## Hf2OsSi [Fm-3m]
r²SCAN results
ΔE_f: -0.28 eV/atom

## ZnZrN2 [P6_3mc]
r2SCAN+rVV10 results
ΔE_f: -1.17 eV/atom

## Fr2TlAlF6 [Fm-3m]
r²SCAN results
ΔE_f: -3.17 eV/atom

## Na2PdO2 [Immm]
r2SCAN+rVV10 results
ΔE_f: -1.21 eV/atom

## Mn3O4 (manganomanganic oxide) [Cmcm]
r²SCAN results
ΔE_f: -1.99 eV/atom
experiment: Mn3O4 (I41/amd): formation enthalpy -1387 kJ/mol (298 K)

## La3UGe8 [P-4m2]
GGA-PBE results
ΔE_f: -0.51 eV/atom

## Tl3AlF6 (thallium hexafluoroaluminate) [C2/m]
r²SCAN results
ΔE_f: -2.73 eV/atom

## LuO(OH) [Pnma]
r2SCAN+D4 results
ΔE_f: -2.88 eV/atom

## Cs2VAsO5 [Pma2]
r²SCAN results
ΔE_f: -2.12 eV/atom

## Ra2FeTiO6 [R-3m]
r²SCAN results
ΔE_f: -2.76 eV/atom

## Ba3Au4Se4F2 [I-42m]
r2SCAN+rVV10 results
ΔE_f: -1.75 eV/atom

## PbGeO3 [P-31c]
r2SCAN+rVV10 results
ΔE_f: -1.69 eV/atom

## Li3La3As4 [I-43d]
r2SCAN+rVV10 results
ΔE_f: -1.18 eV/atom

## K2CoMn2S4 [C222]
r²SCAN results
ΔE_f: -1.13 eV/atom

## Rb3Th2Cl9 [R-3c]
r2SCAN+rVV10 results
ΔE_f: -2.34 eV/atom

## RbIF8 [Amm2]
r²SCAN results
ΔE_f: -1.78 eV/atom

## Mg2TaNi3 [P-3m1]
r²SCAN results
ΔE_f: -0.15 eV/atom

## BaFe4S7 [P1]
r²SCAN results
ΔE_f: -0.86 eV/atom

## Sc3PtAu3Al2 [Amm2], NSP calculation
r²SCAN results
ΔE_f: -0.94 eV/atom

## PbI2 (plumbous iodide) [Pa-3]
GGA-PBE results
ΔE_f: -0.61 eV/atom
experiment: PbI2 (P-3m1): formation enthalpy -41.9 kcal/mol (298 K)

## Sr2MnGe2O6N [P-42_1m]
r²SCAN results
ΔE_f: -2.13 eV/atom

## Mn3O5 [C2/m]
r2SCAN+U results
ΔE_f: -1.85 eV/atom

## FeTiN2 [R-3m]
r2SCAN+rVV10 results
ΔE_f: -1.07 eV/atom

## CrSBr (chromium thiobromide) [Pmmn]
r²SCAN results
ΔE_f: -1.08 eV/atom

## CoRh2Se4 [C2/m]
r²SCAN results
ΔE_f: -0.44 eV/atom

## AgMn2Se3 [Cc]
r2SCAN+rVV10 results
ΔE_f: -0.58 eV/atom

## SrZn2P2 [I4/mmm]
r²SCAN results
ΔE_f: -0.75 eV/atom

## SrI [Ibam]
r2SCAN+rVV10 results
ΔE_f: -1.34 eV/atom

## CoMn2F6 [P-1]
r2SCAN+U results
ΔE_f: -2.71 eV/atom

## Ba2H3PO3(HPO3)2 [P1]
r²SCAN results
ΔE_f: -2.07 eV/atom

## FeCrTeO6 [P4_2nm]
r2SCAN+U results
ΔE_f: -1.71 eV/atom

## RbCoO2 [I-42d]
r2SCAN+U results
ΔE_f: -1.39 eV/atom